Computed values

Within r²SCAN, alpha-PbO2 in Pbcn is found to have a thermal expansion at 300 K (a) of 8.6 ppm/K, a thermal expansion at 300 K (b) of 6.3 ppm/K and a thermal expansion at 300 K (c) of 5.2 ppm/K. Experimentally, PbO2 (rutile, P42/mnm) has a linear thermal expansion coefficient of 8.4 10⁻⁶/K (in the basal plane, 298 K) and a linear thermal expansion coefficient of 9.3 10⁻⁶/K (along c, 298 K).